Calculated properties

## orthorhombic SnZnAsP in I2_12_12_1, +3.6% uniaxial strain along [100]
hybrid DFT (HSE06) results
calculated band gap: 1.0 eV

## CuPb5 in P4/mmm
hybrid DFT (HSE06) results
calculated band gap: 0.0 eV